Calculated properties

A P(i) center in ferroelectric LiTaO3 in R3c, No. 161 was studied in hybrid DFT (HSE06) (remark: a lower state may be missing; an unsure finite-size correction; the host's gap is unsure; this method missed its lab check), where its transition level above valence band (+5/+3) equals 3.58 eV and its transition level below conduction band (+5/+3) equals 1.91 eV.